Calculated properties

| formula | space group | functional | remark | energy of mixing from TiPtSe3Te and HfPtSe3Te in the Cm structure [meV/atom] |
|---|---|---|---|---|
| HfTiPt2Se6Te2 | P1 | r2SCAN meta-GGA | doubtful: it includes the strain energy of another functional's geometry | 3.275 |